Crystal; Space group; Method; Remark; HSE06-calculated average altermagnetic (AM) splitting of opposite-spin bands [eV]
YMn2CmO3Se2; C222; hybrid DFT (HSE06); -; 0.079
orthorhombic vanadium(II) iodide; Pnnm, orthorhombic; a test of r2SCAN+U+rVV10's magnetic order (no splitting calculated); not an altermagnet; 0.000
monoclinic B2GeNi5O10; C2/c, monoclinic; a test of r2SCAN+U's magnetic order (no splitting calculated); -; 0.000
monoclinic CoF6Mn; C2/c, monoclinic; hybrid DFT (HSE06); -; 0.052
monoclinic MoO3Zn; C2/c, monoclinic; a test of r2SCAN+U's magnetic order (no splitting calculated); not an altermagnet; 0.000
orthorhombic dibarium ferrite; Ama2, orthorhombic; hybrid DFT (HSE06); -; 0.021
rutile vanadium(IV) oxide; P42/mnm, tetragonal; a test of r2SCAN+U's magnetic order (no splitting calculated); -; 0.000
Mn2VO5; C2/c; hybrid DFT (HSE06); -; 0.082